crystal & space group & system & theory & remark & result & measured \\
\hline
Ba3ZrHf2O9 & P4/mmm & - & revPBE & doubtful & m$_{h}$* (harmonic average over directions) 1.176 m0 & - \\
ordered Ge$_{0.75}$Si$_{0.25}$ & P-6m2 & - & DFT-PBEsol & - & lattice constant a 3.966 Å; lattice parameter c 13.01 Å; theoretical density 4.608 g/cc; ⟨d$_{NN}$⟩ 2.418 Å; distance from silicon to the closest atom in its first coordination shell 2.372 Å; distance from silicon to the furthest atom in its first coordination sphere 2.422 Å & - \\
IrNiSi & Pnma & - & DFT-PBE & - & lattice constant a 5.142 Å; lattice parameter b 3.897 Å; lattice parameter c 7.467 Å & - \\
CoIr & P6$_{3}$/mmc & - & DFT-PBEsol & not the ground state & density of electronic states g(E) within roughly 0.2 eV on either side of the Fermi level 1.392 states/eV per atom; average band velocity magnitude at E$_{F}$ 3.052 10⁵ m/s; spin polarisation near the Fermi level -16.59 %; highest spin magnetic moment among all atomic sites 1.741 μ_B & - \\
tetragonal perovskite lead titanium oxide & - & - & DFT-HSE06 & - & computed minimum vertical band gap 3.537 eV & - \\
NbMoTe$_{4}$ & - & atomically thin sheet & rev-vdW-DF2 & - & ΔE$_{f}$ -0.19 eV atom⁻¹ & - \\
Na$_{2}$TaNbO$_{6}$ & R3 & external pressure of 4 GPa & DFT-PBEsol & - & m$_{e}$* 0.62 m0 & - \\
CsSnBrI2 perovskite & P4/mmm & +1.5% biaxial strain in the (001) plane & DFT-PBEsol & - & volume 45.1 Å^3/atom & - \\
hexagonal delafossite copper scandium oxide & - & - & revPBE & - & computed energy band gap 2.42 eV & CuScO2 (phase not stated): optical gap 3.3 eV \\
SnSi$_{2}$CGe$_{2}$ & P3m1 & -3% strain applied along the [0001] axis & DFT-PBEsol & - & volume 19.2 Å^3/atom & - \\
Zr$_{2}$PtNi & Amm2 & - & DFT-PBEsol & - & density of electronic states g(E) within roughly 0.2 eV on either side of the Fermi level 0.614 states/eV per atom; average band velocity magnitude at E$_{F}$ 3.452 10⁵ m/s & - \\
MgCd$_{2}$CoO$_{4}$ & R3m & - & DFT-PBEsol & not the ground state & ΔE$_{f}$ -1.28 eV atom⁻¹ & - \\